HSE06 run on LaRh2ZnSi (P4/nmm), neutral H interstitial, 30-atom cell finished: D(E) averaged from about 0.4 eV below to about 0.4 eV above E_F = 0.324 states/eV per atom
LDA run on Al₂B₂Sb₃As (Cm, No. 8) finished: D(E) averaged from about 0.4 eV below to about 0.4 eV above E_F = 0.107 states/eV per atom